{"formula": "Ge(111) with one F on each top Ge atom", "case": "etch step F(g) → F (on the site's own Ge), with none of the surface's bonds parted (the first reaction of F• near the Ge-Ge back bond of (*Ge)2GeF2; once the site has reacted with 1 F2), 1.25 nm² cell", "xc": "HSE06-D3(BJ)//r²SCAN+rVV10", "remark": "not checked against measurements; an adsorbed atom starts beneath the surface; its electronic state is in doubt", "ΔE_rxn (separated reactants → product) [eV]": -2.63}
{"formula": "HCOOH* → CHOH* + O* on acac-precovered Ir(211) (1.6 acac/nm²)", "case": "1.82 nm² cell, acac: acetylacetonate", "xc": "RPBE//rev-vdW-DF2", "remark": "not checked against measurements; the layer rearranges into a lower form than its reference; the layer has a lower arrangement that the search missed; the search may have missed a lower arrangement of the layer", "reaction energy at infinite separation of the adsorbed species [eV]": -0.61}
{"formula": "(001)-(2×1) surface of Ge, clean away from the reaction site", "case": "reaction I* + H* → HI(g) (recombinative desorption) at neighbouring atoms of two dimers in one row (Ge-I and Sn-H), 2.56 nm² cell", "xc": "RPBE//r²SCAN+rVV10", "remark": "not checked against measurements", "reaction energy including product desorption [eV]": 0.95}
{"formula": "a-La2Si2O7", "case": "reaction Si-O + HBr → Si-Br + H-O of one molecule with one Si-O bond, at one 1.7 Å bond picked for a low product, with the attacked Si bonded to 4 O, and the leaving O to 2 Si at an angle of 140° to the bond", "xc": "r²SCAN on r²SCAN+rVV10 geometries", "remark": "the same calculation in r2SCAN+rVV10 missed its lab check on reaction energies; a learned potential made the glass; other bonds change too; the search is unsure in glasses with a metal; the molecule splits at another bond first", "E(product) − E(empty glass) − E(free molecule) [eV]": -0.15}
{"formula": "SiI2CH3* → CH3* + SiI2* on Si/Ti-terminated Ti5Si3(0001)", "xc": "RPBE//rev-vdW-DF2", "remark": "not checked against measurements; the program warned about an electronic state", "reaction energy at infinite separation of the adsorbed species [eV]": -0.40}
{"formula": "the reaction acac* → CH3C(CH)O* + CH3CO* on Co/Si-terminated CoSi2(110)", "case": "acac: acetylacetonate", "xc": "r²SCAN+rVV10//rev-vdW-DF2", "remark": "not checked against measurements", "reaction energy at infinite separation of the adsorbed species [eV]": -0.15}
{"formula": "reaction Al(iPr-amd)* → Al* + iPr-amd* on Al-terminated NiAl(100)", "case": "iPr-amd: N,N'-diisopropylacetamidinate", "xc": "optB88-vdW//rev-vdW-DF2", "remark": "this method puts whole depositions too far uphill", "reaction energy at infinite separation of the adsorbed species [eV]": -0.67}
{"formula": "a-Si2N2O", "case": "reaction Si-O + H2S → Si-SH + H-O of one molecule with one Si-O bond, at one 1.63 Å bond picked for a low transition state, with the attacked Si bonded to 3 O and 1 N, and the leaving O to 2 Si at an angle of 122° to the bond", "xc": "PBE0-D3(BJ) on r²SCAN+rVV10 geometries", "remark": "the same calculation in r2SCAN+rVV10 missed its lab check on reaction energies; a learned potential made the glass; the attacked bond doesn't fully break", "E(product) − E(empty glass) − E(free molecule) [eV]": 0.07}